First-principles data

When the reaction Sr-O + HF → Sr-F + H-O of one molecule with one Sr-O bond in amorphous-phase SrTiO3 (at a representative 2.66 Å Sr–O bond, with the attacked Sr coordinated by 6 O, and the leaving O by 1 Ti and 3 Sr at 96°, 98° and 107° to that bond) is calculated with r2SCAN+rVV10 (remark: a learned potential made the glass; other bonds change too; the molecule falls apart with no barrier), the ZPE correction to the reaction energy (from the gas-phase molecule and pristine glass) is 0.08 eV. We ran r2SCAN+rVV10 on the reaction Mg-O + H2 → Mg-H + H-O of one molecule with one Mg-O bond in amorphous MgSiO3 (at one 2.01 Å bond picked for a low transition state, with the attacked Mg bonded to 4 O, and the leaving O to 1 Si and 3 Mg at angles of 88°, 91° and 122° to the bond) (remark: a learned potential made the glass; other bonds change too; includes a lasting rearrangement of the glass) and found that its ZPE correction to the reaction energy (from the gas-phase molecule and pristine glass) is 0.25 eV. When the etch step F2(g) → 2 F (together on its neighbour Si), with the surface's Ge-Si and Si-H parted, and Ge-H formed (the first reaction of F2 near the Ge-Si dimer bond of (*Si)2(*SiH)GeH) on (100)-(2×1) Si0.5Ge0.5 with one H on each dimer atom (site with one Ge atom initially bonded to one H (1.54 Å) and three Si (2.40, 2.41, 2.44 Å), 1.22 nm² surface cell) is calculated with r2SCAN+rVV10 (remark: one random arrangement of the alloy; other bonds change too), the ZPE correction to the reaction energy (separated reactants → product) is 0.06 eV. When the reaction SnH4(g) → SnH3* + H* (dissociative adsorption) at the two atoms of the upper terrace's last dimer (bare Si and bare Si) on rebonded SB steps on clean Si(001)-(2×1) (4.73 nm² slab cell) is calculated with r2SCAN+rVV10 (remark: the steps were kept buckled, though a level form with spins is lower in some methods), the ZPE correction to the reaction energy, separated reactants → product is 0.08 eV. When the reaction Ge-O + CH3OH → Ge-OCH3 + H-O of one molecule with one Ge-O bond in amorphous-phase GeO2 (at a typical Ge–O–Ge linkage of 126°, breaking bond 1.74 Å, target Ge bonded to 4 O, leaving O to 2 Ge) is calculated with r2SCAN+rVV10 (remark: a learned potential made the glass), the ZPE correction to the reaction energy (from the gas-phase molecule and pristine glass) is 0.09 eV. We ran r2SCAN+rVV10 on the etch step (*Ge)2GeF2 + F(g) → (*Ge)GeF3 + *Ge• (F• breaking the Ge-Ge back bond; once the site has reacted with 1 F2) on F-terminated Ge(111) with one F per top-layer Ge atom (lateral cell area of 1.25 nm²) (remark: an adsorbed atom starts beneath the surface; its electronic state is in doubt) and found that its ZPE correction to the reaction energy (separated reactants → product) is 0.05 eV. We ran r2SCAN+rVV10 on the reaction Ti-O + HBr → Ti-Br + H-O of one molecule with one Ti-O bond in amorphous-phase TiO2 (at a typical Ti–O–Ti linkage of 155°, breaking bond 1.77 Å, target Ti bonded to 6 O, leaving O to 2 Ti) (remark: a learned potential made the glass; other bonds change too; the molecule splits at another bond first; the attacked bond doesn't fully break) and found that its ZPE correction to the reaction energy (from the gas-phase molecule and pristine glass) is 0.19 eV. We ran r2SCAN+rVV10 on the reaction Sn-O + H2O → Sn-OH + H-O of one molecule with one Sn-O bond in amorphous-phase SnO2 (one bond selected for low E_TS, r = 1.93 Å, CN(attacked Sn) = 5 O, CN(leaving O) = 2 Sn, θ(Sn–O–Sn) = 128°) (remark: a learned potential made the glass; other bonds change too; the attacked bond doesn't fully break) and found that its ZPE correction to the reaction energy (from the gas-phase molecule and pristine glass) is 0.13 eV.